First-principles data

an O vacancy with added F near the interface of Al2O3 on As-terminated In0.5Ga0.5As(001), 1.8 Å into the amorphous Al2O3 from interface 1, the upper As-terminated (001) face of In0.5Ga0.5As against Al2O3 by hybrid DFT (HSE06) (remark: one site in one model; not checked against measurements) => defect passivation energy with a reservoir of F2 molecules and a mid-gap Fermi level in In0.5Ga0.5As (negative for an exothermic reaction) -5.20 eV, reaction energy of passivation by HF with 1/2 H2 released (negative if exothermic), E_F at mid-gap of In0.5Ga0.5As -2.30 eV
interfacial N dangling bond backed by two Si and one Ga, with F added, in Si3N4 on the polar faces of GaN, 1.3 Å into the amorphous Si3N4 from interface 1, the Ga face, (0001), of GaN against Si3N4 by DFT (r2SCAN) (remark: one site in one model; the site was built around H, so may be tight; a lower structure may be missing; the passivant doesn't stay bonded at the defect; the defect moves or rebonds away from this site; not checked against measurements) => defect passivation energy with a reservoir of F2 molecules and a mid-gap Fermi level in GaN (negative for an exothermic reaction) -2.11 eV, reaction energy of passivation by HF with 1/2 H2 released (negative if exothermic), E_F at mid-gap of GaN 0.71 eV